Simulation summary

Formula, Symmetry, Method, Result
Fe2Pd4Pt, Immm, r²SCAN, ρ × λ (worst axis) 48.9 ×10⁻¹⁶ Ω m²
LiVO(AsO4), Pnma, r2SCAN+U, maximum local spin magnetic moment μ_spin within a sphere 0.72 μ_B; energy change from the most favourable altermagnetic order to the most favourable competing order -3.4 meV per magnetic atom
GdOS, Cmce, HSE06, computed Eg^dir 3.15 eV
NaSbBr4, C2, r2SCAN+rVV10 shifted to the HSE06 gap, direct absorption onset at α = 1 μm⁻¹ 3.10 eV; computed E_onset − Eg 0.21 eV; direct absorption onset at α = 10 μm⁻¹ 3.71 eV; 589 nm absorption coefficient due to k-conserving transitions 0.00 per μm; ideal solar cell efficiency for a 0.5 μm thick absorber with direct absorption only 3.2 %
La3Pd12Sn, P4/mmm, r²SCAN, reflectivity at 450 nm 50 %; reflectivity at 550 nm 49 %; reflectivity at 633 nm 49 %; reflectivity at 650 nm 49 %
Cu6AlO8Cl, R-3m, HSE06, computed bandgap 0.00 eV
Nb2MoO6, P2/c, r2SCAN+U, electron effective mass me* at 17° from the (001) normal 1.2 m_e; electron m* at 17° relative to the a axis 2.1 m_e; electron effective mass along b 7.8 m_e
CaCuAu4Zn2, R-3m, r²SCAN, avg. Bader charge (Ca) 1.46 e; avg. Bader charge (Cu) 0.34 e; avg. Bader charge (Au) -0.72 e; avg. Bader charge (Zn) 0.54 e